We ran r²SCAN on a Ga atom (bonded to 4 O; 3.83 Å from the defect) at interstitial H (charge -1; as H on metal; nearest metals In at 1.9 Å, In at 2.0 Å, Zn at 2.2 Å, Ga at 3.2 Å and Zn at 3.3 Å) in low-density non-crystalline InGaZnO$_{4}$ (mass density 5.53 g/cm³) (remark: not checked against measurements; a learned potential made the glass; usually not the lowest form at this charge; without the cell's charged background, about 0.2 eV higher per unit of positive charge; with the core hole its sign may differ) and found that its initial-state Ga 1s binding-energy shift (relative to its element's mean in the defect-free film) is 0.28 eV and its initial-state Ga 1s binding-energy shift (relative to the same atom without the defect) is 0.03 eV.